| Compound | Space group | Case | Method | Result |
|---|---|---|---|---|
| tetragonal Ni$_{2}$RuInC | P4/mmm, no. 123 | 99Ru Mössbauer spectroscopy | r2SCAN | ruthenium isomer shift referenced to metallic ruthenium -0.51 mm/s; quadrupole coupling eQV_zz at the Ru site -0.55 mm/s; EFG V$_{zz}$ (Ru) -7.13 ×10²¹ V/m²; Ru quadrupolar asymmetry parameter η$_{Q}$ 0.00 |
| Ti4RuAg | P4/mmm | 99Ru Mössbauer spectrum | r2SCAN | ruthenium isomer shift referenced to metallic ruthenium 0.08 mm/s; quadrupole coupling eQV_zz at the Ru site 0.17 mm/s; EFG V$_{zz}$ (Ru) 2.19 ×10²¹ V/m²; Ru quadrupolar asymmetry parameter η$_{Q}$ 0.00 |
| Zr5RuCu4 | P4/mmm | 99Ru Mössbauer spectrum | r2SCAN | ruthenium isomer shift referenced to metallic ruthenium 0.01 mm/s; quadrupole coupling eQV_zz at the Ru site -0.13 mm/s; EFG V$_{zz}$ (Ru) -1.68 ×10²¹ V/m²; Ru quadrupolar asymmetry parameter η$_{Q}$ 0.00 |
| tetragonal HfRu$_{2}$Zn | P4/mmm, no. 123 | 99Ru Mössbauer spectroscopy | r2SCAN | ruthenium isomer shift referenced to metallic ruthenium -0.32 mm/s; quadrupole coupling eQV_zz at the Ru site -0.43 mm/s; EFG V$_{zz}$ (Ru) -5.51 ×10²¹ V/m²; Ru quadrupolar asymmetry parameter η$_{Q}$ 0.67 |
| tetragonal NiRuRh$_{6}$ | P4/mmm, no. 123 | 99Ru Mössbauer spectroscopy | r2SCAN | ruthenium isomer shift referenced to metallic ruthenium -0.06 mm/s; quadrupole coupling eQV_zz at the Ru site -0.04 mm/s; EFG V$_{zz}$ (Ru) -0.57 ×10²¹ V/m²; Ru quadrupolar asymmetry parameter η$_{Q}$ 0.51 |
| cubic MnCoRuZn | F-43m, no. 216 | 99Ru Mössbauer spectroscopy | r2SCAN | ruthenium isomer shift referenced to metallic ruthenium -0.21 mm/s; quadrupole coupling eQV_zz at the Ru site -0.20 mm/s; EFG V$_{zz}$ (Ru) -2.62 ×10²¹ V/m²; Ru quadrupolar asymmetry parameter η$_{Q}$ 0.00 |
| tetragonal Hf$_{4}$Co$_{3}$Ru | I4/mmm, no. 139 | 99Ru Mössbauer spectroscopy | r2SCAN | ruthenium isomer shift referenced to metallic ruthenium 0.19 mm/s; quadrupole coupling eQV_zz at the Ru site -0.06 mm/s; EFG V$_{zz}$ (Ru) -0.79 ×10²¹ V/m²; Ru quadrupolar asymmetry parameter η$_{Q}$ 0.00 |
| tetragonal Ta$_{2}$RuSi$_{2}$ | P4/mbm, no. 127 | 99Ru Mössbauer spectroscopy | r2SCAN | ruthenium isomer shift referenced to metallic ruthenium -0.25 mm/s; quadrupole coupling eQV_zz at the Ru site -0.07 mm/s; EFG V$_{zz}$ (Ru) -0.94 ×10²¹ V/m²; Ru quadrupolar asymmetry parameter η$_{Q}$ 0.00 |
| cubic ThRu$_{4}$P$_{12}$ | Im-3, no. 204 | 99Ru Mössbauer spectroscopy | r2SCAN | ruthenium isomer shift referenced to metallic ruthenium -0.18 mm/s; quadrupole coupling eQV_zz at the Ru site 0.26 mm/s; EFG V$_{zz}$ (Ru) 3.38 ×10²¹ V/m²; Ru quadrupolar asymmetry parameter η$_{Q}$ 0.00 |
| La6RuRhPt2 | R3 | 99Ru Mössbauer spectrum | r2SCAN | ruthenium isomer shift referenced to metallic ruthenium 0.27 mm/s; quadrupole coupling eQV_zz at the Ru site -0.19 mm/s; EFG V$_{zz}$ (Ru) -2.42 ×10²¹ V/m²; Ru quadrupolar asymmetry parameter η$_{Q}$ 0.00 |
| Y2CrRuO7 | Imma | 99Ru Mössbauer spectrum | r2SCAN | ruthenium isomer shift referenced to metallic ruthenium 0.00 mm/s; quadrupole coupling eQV_zz at the Ru site 0.50 mm/s; EFG V$_{zz}$ (Ru) 6.48 ×10²¹ V/m²; Ru quadrupolar asymmetry parameter η$_{Q}$ 0.15 |
| monoclinic La$_{4}$RuRh$_{2}$ | C2/m, no. 12 | 99Ru Mössbauer spectroscopy | r2SCAN | ruthenium isomer shift referenced to metallic ruthenium 0.00 mm/s; quadrupole coupling eQV_zz at the Ru site -0.52 mm/s; EFG V$_{zz}$ (Ru) -6.67 ×10²¹ V/m²; Ru quadrupolar asymmetry parameter η$_{Q}$ 0.90 |
| hexagonal Ca$_{2}$RuSn$_{3}$ | P6$_{3}$/mmc, no. 194 | 99Ru Mössbauer spectroscopy | r2SCAN | ruthenium isomer shift referenced to metallic ruthenium -0.68 mm/s; quadrupole coupling eQV_zz at the Ru site 0.28 mm/s; EFG V$_{zz}$ (Ru) 3.60 ×10²¹ V/m²; Ru quadrupolar asymmetry parameter η$_{Q}$ 0.00 |
| orthorhombic Sc$_{6}$RuIr$_{5}$ | Cmmm, no. 65 | 99Ru Mössbauer spectroscopy | r2SCAN | ruthenium isomer shift referenced to metallic ruthenium -0.21 mm/s; quadrupole coupling eQV_zz at the Ru site -0.04 mm/s |
| tetragonal Sc$_{4}$RuAg | P4/mmm, no. 123 | 99Ru Mössbauer spectroscopy | r2SCAN | ruthenium isomer shift referenced to metallic ruthenium -0.04 mm/s; quadrupole coupling eQV_zz at the Ru site 0.44 mm/s; EFG V$_{zz}$ (Ru) 5.69 ×10²¹ V/m²; Ru quadrupolar asymmetry parameter η$_{Q}$ 0.00 |
| FeSnRuO6 | P42nm | 99Ru Mössbauer spectrum | r2SCAN | ruthenium isomer shift referenced to metallic ruthenium 0.04 mm/s; quadrupole coupling eQV_zz at the Ru site 0.27 mm/s; EFG V$_{zz}$ (Ru) 3.50 ×10²¹ V/m²; Ru quadrupolar asymmetry parameter η$_{Q}$ 0.20 |
| cubic CoRuGaSi | F-43m, no. 216 | 99Ru Mössbauer spectroscopy | r2SCAN | ruthenium isomer shift referenced to metallic ruthenium -0.40 mm/s; quadrupole coupling eQV_zz at the Ru site 0.02 mm/s; EFG V$_{zz}$ (Ru) 0.197 ×10²¹ V/m²; Ru quadrupolar asymmetry parameter η$_{Q}$ 0.00 |
| ScNiRuGa | F-43m | 99Ru Mössbauer spectrum | r2SCAN | ruthenium isomer shift referenced to metallic ruthenium -0.44 mm/s; quadrupole coupling eQV_zz at the Ru site 0.00 mm/s |
| tetragonal CaCoRuAs$_{2}$ | I-4m2, no. 119 | 99Ru Mössbauer spectroscopy | r2SCAN | ruthenium isomer shift referenced to metallic ruthenium -0.44 mm/s; quadrupole coupling eQV_zz at the Ru site 0.13 mm/s; EFG V$_{zz}$ (Ru) 1.69 ×10²¹ V/m²; Ru quadrupolar asymmetry parameter η$_{Q}$ 0.00 |
| tetragonal V$_{3}$CoRu$_{2}$ | P4/mmm, no. 123 | 99Ru Mössbauer spectroscopy | r2SCAN | ruthenium isomer shift referenced to metallic ruthenium 0.11 mm/s; quadrupole coupling eQV_zz at the Ru site 0.06 mm/s; EFG V$_{zz}$ (Ru) 0.75 ×10²¹ V/m²; Ru quadrupolar asymmetry parameter η$_{Q}$ 0.00 |
| rhombohedral RaRuF$_{6}$ | R-3m, no. 166 | 99Ru Mössbauer spectroscopy | r2SCAN | ruthenium isomer shift referenced to metallic ruthenium -0.32 mm/s; quadrupole coupling eQV_zz at the Ru site -2.07 mm/s; EFG V$_{zz}$ (Ru) -26.8 ×10²¹ V/m²; Ru quadrupolar asymmetry parameter η$_{Q}$ 0.07 |
| orthorhombic LaRuAl | Pnma, no. 62 | 99Ru Mössbauer spectroscopy | r2SCAN | ruthenium isomer shift referenced to metallic ruthenium -0.05 mm/s; quadrupole coupling eQV_zz at the Ru site -0.61 mm/s; EFG V$_{zz}$ (Ru) -7.86 ×10²¹ V/m²; Ru quadrupolar asymmetry parameter η$_{Q}$ 0.10 |
| tetragonal LaRuCuGa$_{2}$ | P4/nmm, no. 129 | 99Ru Mössbauer spectroscopy | r2SCAN | ruthenium isomer shift referenced to metallic ruthenium -0.34 mm/s; quadrupole coupling eQV_zz at the Ru site 0.94 mm/s; EFG V$_{zz}$ (Ru) 12.1 ×10²¹ V/m²; Ru quadrupolar asymmetry parameter η$_{Q}$ 0.00 |
| tetragonal Sc$_{3}$RuGa$_{2}$ | P4/mmm, no. 123 | 99Ru Mössbauer spectroscopy | r2SCAN | ruthenium isomer shift referenced to metallic ruthenium -0.09 mm/s; quadrupole coupling eQV_zz at the Ru site 0.32 mm/s; EFG V$_{zz}$ (Ru) 4.14 ×10²¹ V/m²; Ru quadrupolar asymmetry parameter η$_{Q}$ 0.00 |